Computed values

Task: estimate the HSE06 on r2SCAN geometries result for an O atom (bonded to 2 In, 1 Ga and 1 Zn; 2.86 Å from the defect) at an O vacancy holding one H (charge -1; as H on metal; the missing O was bonded to 2 Ga and 1 Zn; nearest metals Ga at 1.9 Å, Zn at 2.1 Å, Ga at 2.7 Å, Ga at 3.1 Å and Zn at 3.4 Å) in InGaZnO4 in the amorphous phase (remark: such values missed their lab check; a learned potential made the glass; it may ionize in a larger cell; metals trap two of the electrons, and in HSE06 such forms are almost never as stable as charge +1).
Answer: C_Q (e²qQ/h) of ¹⁷O 2.49 MHz